Calculated properties

| crystal | space group | system | method | result |
|---|---|---|---|---|
| Fr2AgBiBr5Cl | I4mm | - | r2SCAN | theoretical density 5.520 g/cm³; mean nearest-neighbour distance 3.025 Å; cell parameter a 8.045 Å; cell parameter along the c axis 11.13 Å; avg. distance from Cl to its 2 NNs 2.717 Å; avg. distance from Br to its 2 NNs 2.846 Å |
| SnGeHfO6 | P312 | - | HSE06 | theoretical density 7.731 g/cm³; mean nearest-neighbour distance 1.947 Å; cell parameter a 5.093 Å; cell parameter along the c axis 4.455 Å; mean bond length between the Hf site and its 6 nearest neighbours 2.060 Å |
| Ti2CuPdGa2 | P-6m2 | - | r2SCAN | theoretical density 7.596 g/cm³; mean nearest-neighbour distance 2.576 Å; cell parameter a 4.306 Å; cell parameter along the c axis 5.516 Å; mean bond length between the Cu site and its 11 nearest neighbours 2.730 Å |
| ScMgAlO4 | R3m | - | r2SCAN | theoretical density 3.537 g/cm³; mean nearest-neighbour distance 1.927 Å; cell parameter a 3.240 Å; cell parameter along the c axis 24.82 Å; mean bond length between the Mg site and its 4 nearest neighbours 1.954 Å |
| Zn2SbTe | P-6m2 | - | r2SCAN | theoretical density 6.836 g/cm³; mean nearest-neighbour distance 2.842 Å; cell parameter a 3.898 Å; cell parameter along the c axis 7.018 Å; mean bond length between the Zn site and its 8 nearest neighbours 3.017 Å |
| SrBrCl | P4/mmm | superlattice with a 2 + 2 repeat | r2SCAN | theoretical density 3.605 g/cm³; mean nearest-neighbour distance 3.107 Å; cell parameter a 5.097 Å; cell parameter along the c axis 14.39 Å; avg. distance from Cl to its 4 NNs 3.070 Å; avg. distance from Br to its 4 NNs 3.171 Å |
| SrCu4Ag | F-43m | - | r2SCAN | theoretical density 7.779 g/cm³; mean nearest-neighbour distance 2.693 Å; cell parameter a 7.268 Å; mean bond length between the Cu site and its 6 nearest neighbours 2.570 Å |
| Hf2Mo2SSe5Te2 | Pm | - | r2SCAN+rVV10 | theoretical density 7.259 g/cm³; mean nearest-neighbour distance 2.578 Å; cell parameter a 6.139 Å; b-axis lattice constant 3.477 Å; cell parameter along the c axis 13.19 Å; lattice parameter β (conventional cell) 90.27 degrees |
| BaTiMnSb2O | Pmmm | - | r2SCAN | theoretical density 6.008 g/cm³; mean nearest-neighbour distance 2.552 Å; cell parameter a 3.982 Å; b-axis lattice constant 4.384 Å; cell parameter along the c axis 7.911 Å; mean bond length between the Sb site and its 4 nearest neighbours 2.852 Å |
| C4Ge3Si3 | Imm2 | - | r2SCAN | theoretical density 4.119 g/cm³; mean nearest-neighbour distance 1.985 Å; cell parameter a 2.964 Å; b-axis lattice constant 3.093 Å; cell parameter along the c axis 30.80 Å; mean bond length between the C site and its 4 nearest neighbours 1.864 Å |
| V4MnOs5 | Amm2 | - | r2SCAN | theoretical density 14.97 g/cm³; mean nearest-neighbour distance 2.512 Å; cell parameter a 4.211 Å; b-axis lattice constant 4.211 Å; cell parameter along the c axis 15.14 Å; avg. distance from Mn to its 8 NNs 2.612 Å |
| CaSiPAs | I2_12_12_1 | - | r2SCAN | theoretical density 3.154 g/cm³; mean nearest-neighbour distance 2.431 Å; cell parameter a 6.684 Å; b-axis lattice constant 6.720 Å; cell parameter along the c axis 8.160 Å; mean bond length between the Ca site and its 4 nearest neighbours 2.935 Å |